Calculations on the (1 1 0) facet of molybdenum manganese carbide MoMnC in No. 31 with r²SCAN yield a WF of 4.05 eV.